Crystal & System & Method & Remark & ⁴⁵Sc isotropic hfc constant [MHz] & Axial anisotropic part b of the scandium-45 hyperfine tensor (A∥ = a + 2b) [MHz] \\
\hline
gallium nitride GaN & Sc_Ga–Mn_Ga pair, charge 0, spin 2, about Cs symmetry, nucleus: Sc with 4 N at 2.05 to 2.09 Å, part of the defect, 3.17 Å from the atom with the most spin & HSE & transition-metal guests' couplings missed their lab check & 0.69 & 0.57 \\
tetragonal SrTiO3 & Sc_Ti–Na_Sr pair, charge -1, spin 1/2, about C1 symmetry, nucleus: Sc with 6 O at 2.03 to 2.09 Å, part of the defect, 4.32 Å from the atom with the most spin & HSE & transition-metal guests' couplings missed their lab check; this charge is never the stable one; some of the distortion may be the host's own & 2.27 & 1.31 \\